Calculated properties

perovskite SrZrO3 with 4 Ba for Sr in 8 formula units, one quasi-random cell, stress-free, space group Pmm2, pseudocubic axes a ≤ b ≤ c
functional: LDA
remark: not checked against measurements; its symmetry isn't settled
lattice parameter a: 4.090 Å
b-axis lattice constant: 4.096 Å
lattice constant c: 4.124 Å
formula unit volume V$_{fu}$: 69.08 Å^3
average M–X–M angle between connected octahedra: 161.3 deg

wurtzite AlN alloyed with Zn and Ti at 16.7% and 16.7% of the cation sites, respectively, (0001) film at +3% biaxial strain, one quasi-random Al32Zn8Ti8N48 cell
functional: r2SCAN
remark: not checked against measurements
lattice parameter a: 3.263 Å
c: 4.905 Å

Ba$_{3}$Zr$_{2}$O$_{7}$ in the Ruddlesden-Popper structure, (001) film at +2% biaxial strain, space group Cmcm, the ideal Ruddlesden-Popper cell's axes a ≤ b
functional: r2SCAN+rVV10
remark: not checked against measurements
lattice parameter a: 4.275 Å
b-axis lattice constant: 4.275 Å
lattice constant c: 21.517 Å
formula unit volume V$_{fu}$: 196.64 Å^3
average M–X–M angle between connected octahedra: 178.0 deg

Li$_{2}$BaMg$_{2}$Ge$_{2}$ in R$\bar{3}$m
functional: r2SCAN
hexagonal lattice constant a: 4.593 Å
c-axis length of the hexagonal unit cell: 26.230 Å

h-BN-like Al$_{0.75}$Sc$_{0.25}$N with 16.7% Ga substitution on the cation sublattice, layers constrained to be planar, clamped to the wurtzite phase's (0001) plane at -3% biaxial strain, one quasi-random Al28Sc12Ga8N48 cell
functional: PBEsol
remark: not checked against measurements
lattice parameter a: 3.135 Å
c: 4.758 Å

polar Pca2₁ phase of Hf$_{0.5}$Zr$_{0.5}$O$_{2}$ with 6.25 cat.% Ca and 6.25 cat.% W, stress-free, one quasi-random Hf14Zr14Ca2W2O64 cell
functional: r2SCAN+rVV10
remark: not checked against measurements
lattice parameter a: 5.253 Å
b lattice parameter: 5.047 Å
c: 5.074 Å

Zn-Ti codoped zincblende Al$_{0.67}$Sc$_{0.33}$N with 4.17% and 4.17% of the cations replaced, respectively, stress-free, one quasi-random Al28Sc16Ti2Zn2N48 cell
functional: r2SCAN
remark: not checked against measurements
lattice parameter a: 4.555 Å

rutile TiO2, (111) film clamped to the lattice of SnO2, space group Cc, the ideal rutile cell's axes a ≤ b
functional: LDA
remark: not checked against measurements
lattice parameter a: 4.716 Å
b-axis lattice constant: 4.716 Å
lattice constant c: 2.926 Å
formula unit volume V$_{fu}$: 32.42 Å^3
max. cell-angle deviation from 90°: 3.5 deg

wurtzite GaN with Mg on 6.25% of the cation sites and compensating vacancies on 2.08% of the N sites, stress-free, one quasi-random Ga45Mg3N47 cell
functional: HSE06
remark: not checked against measurements
lattice parameter a: 3.205 Å
c: 5.191 Å

zinc blende GaN doped with 66.7% Sc on the cation sites, stress-free, one quasi-random Sc32Ga16N48 cell
functional: LDA
lattice parameter a: 4.688 Å

wurtzite AlN with oxygen substituted on 6.25% of anion sites and a compensating cation-vacancy concentration of 2.08% of cation sites, (0001) film at +2% biaxial strain, Al47N45O3 cell
functional: r2SCAN+rVV10
remark: not checked against measurements
lattice parameter a: 3.166 Å
c: 4.901 Å

antimony-doped wurtzite GaN (16.7% of cation sites), stress-free, one quasi-random Ga40Sb8N48 cell
functional: LDA
remark: not checked against measurements
lattice parameter a: 3.231 Å
c: 5.228 Å